Calculations on a Sn atom (in C6H20HfN3O3Sn; bonded to 3 O and N, and to 2 O of the surface) of the adsorbed product of the step Sn-O-H* + Hf(NMe2)4 → Sn-O-Hf(NMe2)3* + HNMe2 (earlier: SnCl4 binds at O-H and loses Cl as HCl, then H2O replaces the grafted group's Cl with OH, releasing HCl (three times)) on low-cristobalite SiO2 (101) facet terminated by single silanols at 4.9/nm² (coverage 0.61 per nm²) with r2SCAN on r2SCAN+rVV10 geometries (remark: the product may have lower forms; less sure, as electrons probably drifted into a level that the hole pulls down) yield a Bader charge of Sn (with the core hole, counting its charge) of 2.75 e and an adsorbate's gain of Bader electrons with the core hole (which overstates the charge transfer) of 0.22. Calculations on a Zn atom (bonded to 4 O; to 5 O without the defect; 2.88 Å from the defect) at an O vacancy holding one H (charge +1; as H on metal; the missing O was bonded to 1 Ga and 3 Zn; nearest metals Zn at 1.7 Å, Zn at 1.9 Å, Zn at 2.2 Å, Ga at 2.9 Å and Zn at 2.9 Å) in amorphous InGaZnO_x (In/Ga/Zn molar ratio 1/3/6) with HSE06 on r2SCAN geometries (remark: such values missed their lab check; a learned potential made the glass) yield a quadrupole coupling C_Q of ⁶⁷Zn of 45.4 MHz. With r2SCAN+rVV10, we obtain for the reaction Si-O + H2O → Si-OH + H-O of one molecule with one Si-O bond in amorphous Zn2SiO4 (at one 1.62 Å bond picked as typical, with the attacked Si bonded to 4 O, and the leaving O to 1 Si and 2 Zn at angles of 120° and 141° to the bond, in the product) (remark: a learned potential made the glass; other bonds change too; the attacked bond doesn't fully break) a Bader charge of the attacked Si of 3.26 e, a Bader charge of the leaving O of -1.49 e, a Bader charge of the molecule's O of -1.36 e and a Bader charge of the transferred H of 0.68 e. Calculations on the P_Ni substitutional defect 0.7 Å beneath the Ni-terminated (100) surface of δ-Ni2Si (axes b < a < c) with BEEF-vdW on rescaled rev-vdW-DF2 geometries (remark: the same calculation in rev-vdW-DF2 missed its lab check on pure metals) yield a segregation energy (from the like site 3.8 Å deep, negative if this site is favored) of -0.71 eV. Calculations on polar o-Hf0.5Zr0.5O2 with 6.25% of the cations replaced by Sc and 1.56% of the O sites left vacant as compensation ((111) film at +3% biaxial strain, one quasi-random Hf15Zr15Sc2O63 cell, uniform polarization reversal through the tetragonal structure) with DFT-PBEsol (remark: not checked against measurements; the band's highest image may be no saddle) yield a switching barrier of 20.5 meV per formula unit. With DFT-r2SCAN, we obtain for the 15 O atoms (those within 4 Å of the defect) at an O vacancy holding one H (charge +1; as H on metal; the missing O was bonded to 1 In, 1 Ga and 2 Zn; nearest metals Ga at 1.9 Å, Zn at 2.0 Å, In at 2.1 Å, Zn at 2.6 Å and Ga at 3.5 Å) in amorphous InGaZnO4 (cooled at 270 K/ps) (remark: not checked against measurements; a learned potential made the glass; without the cell's charged background, about 0.2 eV higher per unit of positive charge) a mean initial-state O 1s binding-energy shift (relative to the same atoms without the defect) of 0.13 eV. With DFT-PBEsol, we obtain for Sn-doped anatase TiO2 (6 Sn replacing Ti per 8 f.u.) (one quasi-random cell, stress-free) (remark: the same calculation in r2SCAN+rVV10 missed its lab check; these methods wrongly put other TiO2 phases below rutile) an energy relative to the rutile phase of 119.9 meV per formula unit. Calculations on (1-ethyl-1,4-cyclohexadiene)(ethylbenzene)ruthenium adsorbed on a full inhibitor layer of acetic acid (bound by AcOH + NH2* → C2H3O2* + NH3; 4.3 per nm²), less one molecule per cell, on amorphous Si3N4 with 4.3 NH2 and 4.3 NH per nm² (1.16 nm² cell) with r2SCAN+rVV10 (remark: not checked against measurements; crowded by its periodic images; one patch of a glass that a learned potential made; the slab has a lower form) yield a molecular adsorption energy (negative if bound) of -1.02 eV. Calculations on the etch step *IrF3 + *F → IrF4(g) (the Ir is an adatom, and takes F from the terrace) on Ir(111) whose terrace holds 3.9 F atoms per nm² (1.02 nm² cell) with r2SCAN+rVV10 (remark: a structure isn't fully relaxed) yield a zero-point correction to the activation barrier of -0.02 eV. With DFT-r2SCAN, we obtain for substitutional Ti on the Al site in copper dialuminide (CuAl2) (I4/mcm) (θ phase structure, 96-site supercell) a Bader charge of Ti of 1.12 e, a shortest Ti-Cu distance of 2.67 Å, a displacement of Ti off the lattice site of 0.18 Å, a coordination number of Ti of 11, a relaxation volume of 0.8 Å³ and a lowest principal value of the elastic dipole tensor of -2.2 eV. Calculations on a 5-layer stack of MoS2 in AbA BcB CbC AcA CbC stacking (sites lettered from the bottom, anions in capitals) with HSE06 on r2SCAN+rVV10 geometries (remark: not checked against measurements) yield a mean electrostatic potential at layer 2's atoms minus layer 1's (from the bottom) of -43.7 mV, a mean electrostatic potential at layer 3's atoms minus layer 2's (from the bottom) of 0.2 mV, a mean electrostatic potential at layer 4's atoms minus layer 3's (from the bottom) of 51.1 mV and a mean electrostatic potential at layer 5's atoms minus layer 4's (from the bottom) of -56.4 mV. With PBE0-D3(BJ)//ωB97X-D3(BJ), we obtain for the gas-phase ligand exchange MoCp(CO)2(NO) + AlCl3 → MoCl(CO)2(NO) + AlCpCl2 (remark: not checked against measurements) a transition-state enthalpy at 298 K (relative to the separated reactants, singlet path, step 1 of 2) of 23.7 kJ/mol. With r2SCAN+rVV10, we obtain for one Ru atom on free-standing monolayer 1H-MoSe2 with one Se vacancy in the upper face (where it lands from above) (remark: this method missed its lab check) a height above the sheet's mid-plane of 1.86 Å. With r2SCAN+rVV10, we obtain for ZrCl4/hydroxylated m-HfO2(-111), OH density 2.3 nm⁻² terminal and 2.3 nm⁻² bridging (coverage 0.76 per nm², reacted: split into ZrCl3 (on Hf and O) and Cl (on Hf), 1 Zr-Cl bond opened) (remark: not checked against measurements; other products may be lower) a reactive adsorption energy from the gas (negative if exothermic) of -3.13 eV. Calculations on thermally driven ALD of RuSi (pulse order: RuH2(PF3)4, SiH2Cl2) on the CsCl-type RuSi(110) surface terminated by ruthenium and silicon (doses: 10 Pa for 2 s then 100 Pa for 10 s, with 5 s purges) with a mean-field microkinetic model on RPBE//rev-vdW-DF2 (worse than guessing on published processes) (remark: this model missed its lab check; growth from the precursor alone may be false; some by-products' volatility is assumed; no growth of RuSi; that may be false, as this functional puts deposition too far uphill) yield a net Ru growth per cycle (100 °C) of 0.00 atoms/nm², a net Si growth per cycle (100 °C) of 0.00 atoms/nm², a net Ru growth per cycle (200 °C) of 0.00 atoms/nm², a net Si growth per cycle (200 °C) of 0.00 atoms/nm², a net Ru growth per cycle (300 °C) of 0.00 atoms/nm² and a net Si growth per cycle (300 °C) of 0.00 atoms/nm². Calculations on interstitial Ru in amorphous Ga2O3 (charge +3, Fermi level at mid-gap, mean over cells' lowest sites) with DD-PBE0 on r2SCAN geometries (remark: not checked against measurements; a learned potential made the glass) yield a solution energy (against a free Ru atom) of -6.44 eV. With DFT-HSE06, we obtain for near-interfacial V_O in a stack of nitrided SiO2 on the polar basal planes of 4H-SiC (5.5 Å into the amorphous SiO2 from interface 1, the Si face, (0001), of 4H-SiC against nitrided SiO2, at a site bonded to 2 Si) (remark: one site in one model; this method missed its lab check) an isotropic Si-29 hyperfine coupling of the atom with the most spin (charge state +1) of -1113.5 MHz. With TASK, we obtain for an O vacancy with added N near the interface of amorphous Al2O3 on amorphous InGaZnO4 (2.0 Å into the amorphous Al2O3 from interface 1) (remark: one site in one model; shallow levels aren't counted; includes a wider rearrangement of the stack) a stable charge with the Fermi level at the VBM of amorphous InGaZnO4 of 3 e and a stable charge with the Fermi level at the CBM of amorphous InGaZnO4 of -1 e. Calculations on gaseous SeMe (name: methylselenium) with binary-encounter-Bethe (BEB) theory on Hartree-Fock orbitals with an ωB97M-V threshold (remark: not checked against measurements) yield an electron-impact ionization rate coefficient (Maxwellian electrons, kT = 2 eV) of 3.7e-16 m³/s, an electron-impact ionization rate coefficient (Maxwellian electrons, kT = 3 eV) of 2.5e-15 m³/s, an electron-impact ionization rate coefficient (Maxwellian electrons, kT = 5 eV) of 1.3e-14 m³/s and an electron-impact ionization rate coefficient (Maxwellian electrons, kT = 10 eV) of 6e-14 m³/s. Calculations on ion-pair production in the gas phase (e + NbOBr3 → NbBr3⁺ + O⁻ + e) with PBE0-D3(BJ)//ωB97X-D3(BJ) (remark: not checked against measurements) yield a thermochemical threshold energy at 0 K of 13.66 eV. Calculations on the decomposition step of surface-bound cyclic C(CHCH)CH(O)CHCHCHCH to cyclic C(CHC)CH(O)CHCHCHCH plus adsorbed H on Ru(10-11) with r2SCAN+rVV10//rev-vdW-DF2 (remark: not checked against measurements) yield a reaction energy (each species adsorbed separately) of -0.50 eV. With HSE06 on r2SCAN geometries, we obtain for an O atom (bonded to 4 In at 2.16 to 2.22 Å) in amorphous InGaZnO_x (In/Ga/Zn molar ratio 10/1/1) (defect-free, quenched sample 4) (remark: such values missed their lab check; a learned potential made the glass) a quadrupole coupling C_Q of ¹⁷O of 2.59 MHz. With rev-vdW-DF2, we obtain for the sublimation 1/2 Zr2(C8H13O3)2(OiPr)6(s) → ZrC17H34O6(g) (C8H13O3 has SMILES CC([O-])=CC(=O)OC(C)(C)C) (molecular crystal, space group P-1, 2 formula units per primitive cell) (remark: this method missed its lab check on differences between like compounds; probably too high, as the crystal has no thermal expansion or disorder; a very soft mode may overstate the entropy and pressure) a sublimation entropy at 298 K and 1 bar of 335 J/(mol K). Calculations on the band of the symmetric C-H stretch of CH3 bonded to Si (3 modes per cell) at the reacting site after the step O-H* + SiMe3(NMe2) → O-SiMe3* + HNMe2 on hydroxylated α-Al2O3(0001) with a bridging OH density of 15.3 nm⁻² (1.4 nm² cell) with DFT-PBEsol (remark: not checked against measurements; the product may have lower forms) yield an infrared intensity (per cell, field normal to the surface) of 9.9 km/mol. With harmonic transition-state theory on r2SCAN+rVV10//rev-vdW-DF2, we obtain for the reaction CCHCC* → CHC* + C2* on Mo(110) (remark: the same calculation in rev-vdW-DF2 missed its lab check on barriers) a log10 of the forward rate constant in s⁻¹ (200 °C) of 10.7, a log10 of the forward rate constant in s⁻¹ (300 °C) of 11.1, a log10 of the forward rate constant in s⁻¹ (400 °C) of 11.3 and a log10 of the backward rate constant in s⁻¹ (300 °C, per site at unit coverages) of 0.5. Calculations on a single Mo adatom on Hf(0001) with transition-state theory on r2SCAN+rVV10 with PBEsol's prefactor (remark: this method missed its lab check on barriers; functionals disagree on its spin; the slab's magnetism may be an artefact; only a scale, as the barrier is under 3 kT) yield a rate per path of hopping in the easiest direction (25 °C) of 1.5e+11 s⁻¹, a rate per path of hopping in the easiest direction (100 °C) of 2.5e+11 s⁻¹, a rate per path of hopping in the easiest direction (250 °C) of 4.6e+11 s⁻¹ and a rate per path of hopping in the easiest direction (400 °C) of 6.5e+11 s⁻¹. With optB88-vdW//rev-vdW-DF2, we obtain for the reaction Ti(CH3CH(CH3)O)* + H* → Ti* + CH3CH(CH3)OH* on Al-terminated Al3Ti(110) (remark: this method puts whole depositions too far uphill) a reaction energy (each species adsorbed separately) of 1.56 eV. With r2SCAN with half a core hole, we obtain for an O atom (neighbours Ga at 1.82 Å (which has 4 O), In at 2.03 Å (6 O), In at 2.16 Å (6 O)) in amorphous In-Ga oxide (In:Ga = 1:1) (defect-free, quenched sample 4, 1 eV broadening, energy scale calibrated to ZnO's measured peak) (remark: not checked against measurements; a learned potential made the glass) a peak cross-section of the O K-edge absorption (1st of 4 peaks) of 0.94 Mb, a peak cross-section of the O K-edge absorption (2nd of 4 peaks) of 0.97 Mb, a peak cross-section of the O K-edge absorption (3rd of 4 peaks) of 0.89 Mb and a peak cross-section of the O K-edge absorption (4th of 4 peaks) of 0.37 Mb. Calculations on thermal ALD of CoAl on Al/Co-terminated CoAl(110) from Co(iPr-amd)2, then AlCl3, then H2 (doses: 10 Pa for 2 s then 100 Pa for 10 s then 100 Pa for 10 s, with 5 s purges, iPr-amd: N,N'-diisopropylacetamidinate) with a mean-field microkinetic model on RPBE//rev-vdW-DF2 (worse than guessing on published processes) (remark: this model missed its lab check; the precursor already loosens a ligand as it lands; the model has no sink for the precursor's carbon, so any that stays limits growth; the precursor may be bound too weakly, as this method favours another spin; no growth of CoAl; that may be false, as this functional puts deposition too far uphill) yield a net Al growth per cycle (100 °C) of 0.00 atoms/nm², a net Co growth per cycle (100 °C) of 0.00 atoms/nm², a net Al growth per cycle (200 °C) of 0.00 atoms/nm², a net Co growth per cycle (200 °C) of 0.00 atoms/nm², a net Al growth per cycle (300 °C) of 0.00 atoms/nm² and a net Co growth per cycle (300 °C) of 0.00 atoms/nm². Calculations on the reaction SiH3CH3(g) → SiH2CH3* + H* (dissociative adsorption; SiH2CH3 goes to the C atom and H to the Si atom) at an atom of a step's edge and a top atom bonded to it (bare Si and bare C) on stepped 4H-SiC(000-1) surface with bilayer steps, H-terminated except at the reaction site (2.62 nm² cell) with transition-state theory on r2SCAN+rVV10 (remark: this method missed its lab check on barriers) yield a log10 of the rate of crossing the barrier in s⁻¹ (from the gas at 1 Torr, per free site, 1100 °C) of 2.1, a log10 of the rate of crossing the barrier in s⁻¹ (from the gas at 1 Torr, per free site, 1350 °C) of 2.1, a log10 of the rate of crossing the barrier in s⁻¹ (from the gas at 1 Torr, per free site, 1600 °C) of 2.1, a log10 of the rate constant of crossing the barrier in s⁻¹ (from the adsorbed state, 1100 °C) of 10.7 and a log10 of the rate constant of crossing the barrier in s⁻¹ (from the adsorbed state, 1350 °C) of 10.9. Calculations on pseudomorphic Ti/Ir(100) (1 monolayer) with r2SCAN+rVV10 yield a work function of 3.80 eV, a shortest distance from the first layer to substrate Ir of 2.64 Å, a Bader charge per atom of the first layer of 0.86 e, a magnitude of the top layer's Hirshfeld spin moment per atom of 1.54 μB and a top layer's d-band centre relative to the Fermi level of 0.96 eV. Calculations on indium-doped zinc blende Al0.75Sc0.25N, 12.5 at.% on the cation sublattice (stress-free, one quasi-random Al30Sc12In6N48 cell) with DFT-PBEsol (remark: not checked against measurements) yield an energy relative to the wurtzite phase of 77.0 meV per formula unit.